With ωB97M-V//ωB97X-D3(BJ), we obtain for the gas-phase dissociative ionization e⁻ + SiH2=NH → SiHNH + H⁺ + 2 e⁻ (parent molecule: silanimine) (remark: not checked against measurements) a thermodynamic threshold energy at 0 K of 16.86 eV.
With r2SCAN meta-GGA, we obtain for vacancy-mediated Li diffusion in NiSi (nickel monosilicide) (#62) (on Si's site, paired with a vacancy of Si, axes b < a < c) (remark: not checked against measurements) a binding energy of the solute–vacancy pair (positive values mean binding) of -0.14 eV.
With PBE0-D3(BJ)//ωB97X-D3(BJ), we obtain for gaseous PH2(iPr) (name: isopropylphosphine) (remark: not checked against measurements) an adiabatic ionization energy of 8.51 eV.
With HISS, we obtain for Ni$_\text{Hf}$ in baddeleyite-type hafnium oxide (net spin 1 μB at charge +1 and 2 μB at charge 0) (remark: the same atoms are lower as another defect; the spin is unsure) a mass-weighted atomic displacement between the relaxed +1 and 0 charge states of 2.24 amu^½ Å and a maximum atomic displacement between charge states +1 and 0 of 0.25 Å.